Calculations on a Zn atom (bonded to 4 O; 3.77 Å from the defect) at an O vacancy (charge +2; the missing O was bonded to 3 In; nearest metals In at 2.3 Å, In at 2.4 Å, In at 3.0 Å, Ga at 3.5 Å and In at 3.6 Å) in a-InGaZnO4 (low density, 5.53 g/cc) with r²SCAN (remark: such values missed their lab check; a learned potential made the glass; includes a lasting rearrangement of the glass; the sign means little, as η is near 1) yield a quadrupole coupling C_Q of ⁶⁷Zn of 24.2 MHz and a field-gradient asymmetry η of 1.